crystal, space group, system, experiment, functional, remark, result
SrRuO3, "Imma, #74", -, "SrRuO3 (orthorhombic perovskite, Pnma): density 6518 kg/m³", r²SCAN, -, volumetric mass density 6.447 g cm⁻³; nearest-neighbor distance averaged over all atoms 2.088 angstrom; lattice constant a 5.535 angstrom; lattice parameter b 7.825 angstrom; unit-cell parameter c 5.630 angstrom; mean separation ⟨d⟩ between ruthenium and its 6 closest neighbors 1.990 angstrom
(001) Sc2Ta3C4 surface, "C2/m, #12", d_slab = 13.7 Å, -, GGA-PBEsol, -, specific surface energy 1.78 J/m²
Fe3Al, "Fm-3m, #225", "germanium substituting for aluminum (Ge_{Al}), 1-in-8 replacement", -, r²SCAN, doubtful, cell spin magnetic moment 59.04 μ_B
Rb2RuCl5Br, I4mm, "(100) surface, 14.1 Å film", -, r²SCAN, -, valence band maximum below the vacuum level 6.14 eV